Computed values

Q: What does DFT-PBEsol give for Ga2AlP2As in P3m1?
A: The electron effective mass m* is 0.10 m_0.

Task: estimate the PBEsol+D3(BJ) result for ordered Na0.5Li0.5S in P63/mmc.
Answer: electron effective mass m* 0.85 m_0